r2SCAN predicts that C on O's site next to Y on Zr's site in monoclinic ZrO2 [P21/c] (charge +3, at a 3-fold site of O, C1 symmetry, local vibrational mode: the highest of 3, mainly a stretch of O-C) (remark: its lab check passed, but had no case like this) has a Δω_harm (¹²C→¹³C at defect C) of -30.7 1/cm and a harmonic isotopic shift on replacing ¹⁶O with ¹⁸O at a site 1.30 Å from the defect's C of -23.6 1/cm.

r2SCAN + Kubo-Greenwood on PBEsol geometries gives random substitution of molybdenum by chromium in Mo (molybdenum) [Im-3m, No. 229] (concentration of 25.0 per 100 lattice sites, magnetic moments initialized parallel, no lattice vibrations, isotropic average) (remark: over 15% unsure, as the sampled cells differ; functionals differ widely on it; from only two cells; some moments ended antiparallel, which may not be the lowest order; this functional tends to overestimate metals' moments) a spin-up residual resistivity (spin parallel to the initial moments) of 15 micro-ohm cm and a ρ0↓ (↓ = spin antiparallel to the starting moments) of 11 micro-ohm cm.

r2SCAN+rVV10 gives a shorted capacitor of wurtzite Al0.67Sc0.33N (0001) between Mo(110) electrodes (8 cation planes thick, ordered alloy with zigzag chains of the rarer cation, bcc Mo strained to fit the film, abrupt single-domain model, with Nb in place of the metal of the electrode's first plane at its top interface, polarized away from the top interface, planes counted from the interface that the polarization points away from) (remark: not checked against measurements) a PDOS of cation plane 7 at the Fermi level of 0.012 per eV per cation and a PDOS of cation plane 8 at the Fermi level of 0.058 per eV per cation.

harmonic transition-state theory on optB88-vdW//rev-vdW-DF2 gives the reaction SiHI3* → SiHI2* + I* on Co/Si-terminated CoSi2(110) (remark: the same calculation in rev-vdW-DF2 missed its lab check on barriers; an earlier saddle may be higher; it probably has a faster way to split; no saddle, and the path may rise further) a log10 of the forward rate constant in s⁻¹ at 200 °C of 10.6, a log10 of the forward rate constant in s⁻¹ at 300 °C of 11.0, a log10 of the forward rate constant in s⁻¹ at 400 °C of 11.2, a log₁₀(k_−1/s⁻¹), reverse step, per site with θ = 1 for each reacting adsorbate, T = 300 °C of -0.2 and a log10 of the reaction probability per gas-surface collision at 300 °C of 0.0.

HISS predicts that interstitial oxygen close to the interface of amorphous Al2O3 with the (001) face of In2O3 in the bixbyite structure (7.5 Å into the bixbyite In2O3 from interface 1, bonded to 1 In + 2 O at charge +2, bonded to 4 In at charge -2) (remark: one site in one model; the defect moves or rebonds away from this site; its depth differs with its charge; the same calculation in HSE06 missed its lab check) has a defect effective U parameter centered on charge state 0 of 1.99 eV and a defect effective U parameter centered on charge state -1 of -1.11 eV.

r2SCAN ΔSCF on r2SCAN+rVV10 geometries predicts that an N atom (in C4H12N2P; bonded to 2 C and P; one of 2 alike) of the adsorbed product of the step O-H* + P(NMe2)3 → O-P(NMe2)2* + HNMe2 on (101) surface of α-cristobalite SiO2 with a single-silanol density of 4.9 nm⁻² (at a coverage of 0.61/nm²) (remark: its lab check passed, but had no case like this; the product may have lower forms) has a N 1s core ionization energy (relative to the vacuum level of the surface with no adsorbate, calibrated using one experimental peak) of 404.70 eV.

DD-r2SCAN gives the sulfur–nitrogen complex (S_Si–N_Si) in c-elemental silicon (net magnetization 0 μB (q = +1), 1 μB (q = 0)) (remark: depends on the cell's size; such values missed their lab check) a relaxation energy in charge state +1, from the equilibrium geometry of charge state 0 of 0.02 eV, a Huang-Rhys parameter for charge state +1, from the relaxed geometry of charge state 0 of 0.81, a ħΩ (charge +1, +1/0 configuration coordinate) of 28 meV, a relaxation energy in charge state 0, from the equilibrium geometry of charge state +1 of 0.02 eV, a Huang-Rhys parameter for charge state 0, from the relaxed geometry of charge state +1 of 0.76 and a ħΩ (charge 0, +1/0 configuration coordinate) of 26 meV.

HSE06 gives a substitutional ruthenium impurity at the zirconium site in antiferroelectric lead(II) zirconate (remark: less sure for a partly filled d or f shell; a charge may not be stable; the host's gap is unsure) a triple donor level (+3/+2) above Ev of 0.05 eV, a triple donor level (+3/+2) below Ec of 3.87 eV, a double donor level (+2/+1) above Ev of 0.28 eV and a double donor level (+2/+1) below Ec of 3.64 eV.